Computed values

[HSE06] α-Al2O3, Y(Al)–N(O) center, charge 0, spin 1/2, about C1 symmetry, nucleus: O with 4 Al at 1.86 to 1.97 Å, 2.62 Å from the atom with the most spin: p-projected spin magnetization within the atom's PAW sphere = 0.027 electrons
[r²SCAN on HSE06 geometries] zinc-blende GaP (space group F-43m), O on P's site next to Zn on Ga's site, charge -1, spin 1/2, about Cs symmetry, nucleus: P with 4 Ga at 2.36 to 2.37 Å, 6.0 Å from the atom with the most spin, mean of 2 alike (remark: this charge is never the stable one): net unpaired spin inside the atomic Voronoi polyhedron = 0.020 electrons
[rev-vdW-DF2] bilayer of α-In2Se3-type Ga2Te3 (fourfold side down) sliding from AbBcA BaAcB to AbBcA CbBaC stacking, stacking listed bottom to top, anions in uppercase (remark: not checked against measurements; a layer's own planes slip at some shifts, so it may keep its form only by symmetry): a (constrained to the monolayer lattice constant a_ML) = 4.119 angstrom
[binary-encounter-Bethe (BEB) theory on G0W0 levels//ωB97X-D3(BJ)] gaseous Ni(CO)3(NH3), name: amminetricarbonylnickel (remark: not checked against measurements): σ_max (total electron-impact ionization) = 17.0 Å², electron energy at the peak of the ionisation cross section = 98 eV
[r²SCAN+rVV10] polar orthorhombic Hf0.5Zr0.5O2 (space group 29) with cation-site Pr at 6.25% and compensating O vacancies on 1.56% of the O sublattice, cell and ions relaxed to zero stress, single Hf15Zr15Pr2O63 SQS cell: average clamped static dielectric constant = 23.6, ε_11^S (static, a = long axis) = 20.6, ε_b at fixed strain (static) = 24.6, static k value along the polar c axis at fixed strain = 25.6
[PBEsol] Ca-doped polar orthorhombic (Pca2_1) HfO2 with Ca on 3.12% of cation sites, compensating vacancies on 1.56% and uncompensated vacancies on 3.12% of the O sites, fully relaxed, one Hf31CaO61 special quasirandom structure (SQS), single-domain, x_1 along the long axis and x_3 along P, with P referenced to fluorite (remark: not checked against measurements): C11 = 362 GPa, C22 = 366 GPa, C33 = 360 GPa, C23 = 125 GPa, C13 = 117 GPa, C12 = 146 GPa
[RPBE//rev-vdW-DF2] NiCl2* + BH2* → NiCl* + BH2Cl* on Ni(111) (remark: this method puts whole depositions too far uphill): reaction energy relative to isolated adsorbed species, without coadsorbate interactions = 0.38 eV
[r²SCAN on r²SCAN+rVV10 geometries] (101) face of alpha-cristobalite SiO2 carrying 4.9 hydroxyls per square nanometre as single silanols, Ru atom (in C7H9O3Ru; bonded to 3 C, and to 2 O of the surface) of the adsorbed product of the step O-Ru(EtCp)* + O3 → O-Ru(EtCpO3)* (earlier: Ru(EtCp)(dmpd) binds at O-H and loses dmpd as Hdmpd; dmpd = 2,4-dimethylpentadienyl), adsorbate coverage of 0.61 per nm² (remark: the product may have lower forms): ground-state partial charge on Ru from Bader analysis = 0.89 e, net Bader charge of the core-ionized ruthenium atom, core-hole charge included = 0.75 e, ground-state spin moment on the ruthenium atom = 1.81 μB, Ru local spin moment in the core-ionized state = 1.33 μB, Bader electrons gained by the adsorbate upon core-hole creation (overestimates the charge transfer) = 0.39
[PBEsol ΔSCF on r²SCAN+rVV10 geometries] O-covered Mo(110) (0.50 ML, threefold sites, 2×1), Cl atom (in Cl4W; bonded to W, and to Mo of the surface) of reacted WCl5 (split into Cl4W (on Mo and O) and Cl (on Mo)), adsorbate coverage of 0.89 per nm² (remark: its lab check passed, but had no case like this; other products may be lower): Cl 2p3/2 core-level binding energy relative to E_F (calibrated against one experimental peak) = 198.97 eV
[DD-r²SCAN] baddeleyite-type HfO2, V(Hf)–W(Hf) center, total spin moment of 0 μB in the 0 charge state and 1 μB in the -1 charge state (remark: one charge is never the lowest (negative U); from an extrapolated curve; such values missed their lab check): reorganisation energy λ for q = 0, starting at the q = -1 equilibrium geometry = 3.04 eV
[HSE06] α-GaN, Zn(Ga)–Be(Ga) center, charge -1, spin 1/2, about C1 symmetry, nucleus: Ga with 4 N at 1.93 to 1.96 Å, 1.96 Å from the atom with the most spin: ⁶⁹Ga quadrupolar coupling constant C_Q = 6.32 MHz, η_EFG = 0.83, net unpaired spin inside the atomic Voronoi polyhedron = -0.004 electrons, local s-channel spin population (PAW-sphere projection) = -0.005 electrons, p-projected spin magnetization within the atom's PAW sphere = -0.010 electrons, atomic d spin population ρ_d (PAW sphere) = 0.009 electrons
[PBEsol + Landauer transport] Si at the grain boundary of a Σ13 (510)[001] symmetric tilt bicrystal of bcc W, interstitial site, solute coverage 1.3 atoms/nm² (remark: the same calculation in r2SCAN missed its lab check on pure metals' clean boundaries; may not be converged): segregation-induced change in GB specific resistance = 0.010 fΩ m², RA = 0.764 fΩ m², mean electron reflectivity = 42.4 %, Landauer conductance per unit cross-sectional area = 0.5545 ×10¹⁵ S/m²